Simulation summary

Q: What does r2SCAN on PBEsol geometries give for randomly placed Cu vacancies in Cu3Al in Pmmn (6.2 per 100 lattice sites, or 8% of the Cu sites) (remark: a cell changed shape, which a film might not allow)?
A: The approx. Al share of PDOS(E$_F$) is 12 % and the approx. Cu share of PDOS(E$_F$) is 89 %.

Task: estimate the r2SCAN on PBEsol geometries result for a random distribution of B on the Si sublattice of CoSi$_2$ in Fm$\bar{3}$m (Si-site fraction 4%, overall site fraction 2.9/100).
Answer: approx. Co share of PDOS(E$_F$) 79 %, approx. Si share of PDOS(E$_F$) 20 % and approx. B share of PDOS(E$_F$) 1 %

Task: estimate the r2SCAN on PBEsol geometries result for chemical (antisite) disorder in ZrSi$_2$ in Cmcm (degree of long-range order η = 0.89, 1 for perfect order, 0 for a random alloy).
Answer: approx. Zr share of PDOS(E$_F$) 69 % and approx. Si share of PDOS(E$_F$) 31 %

Task: estimate the r2SCAN on PBEsol geometries result for randomly placed interstitial H atoms in NiAl in Pm-3m (11.8 per 100 lattice sites).
Answer: approx. Ni share of PDOS(E$_F$) 90 %, approx. Al share of PDOS(E$_F$) 9 % and approx. H share of PDOS(E$_F$) 0.0 %